Simulation summary

Be3Hg2Se3Te2 [Cm] by PET-OMat-S (machine-learned potential) → bulk modulus B_0 49 GPa
Al3Ru2 [I4/mmm] by r2SCAN meta-GGA → min. optical phonon freq. at Γ (imag. as negative) 148.4 cm-1
cubic boron phosphide, uniaxial strain ε = +1% along [110] by r2SCAN meta-GGA → calculated E_g 1.3 eV; vs experiment: unstrained BP (zinc blende, F-43m): band gap = 2.0 eV
Ta2WMo [Fm-3m] by r2SCAN meta-GGA (remark: without LO-TO splitting) → top zone-centre optical mode 220 cm-1